Cs2NbSeCl5 [I4mm], Te substituting for Se, 1 in 4 by DFT-LDA (remark: doubtful: it includes the strain energy of another functional's geometry) => energy of substitution 0.91 eV
L12 Ni3Ge, point defect Ag_Ge, 1 out of 8 by MACE-MPA-0 (machine-learned potential) => energy of substitution 2.01 eV
RuIr3 [P4/mmm], Au substituting for Ir (next to 8 Ir and 4 Ru), 1 in 24 by HSE => energy of substitution 1.59 eV
CuNiRu [#156], point defect Ag_Ru, 1 out of 9 by HSE (remark: doubtful) => energy of substitution 0.52 eV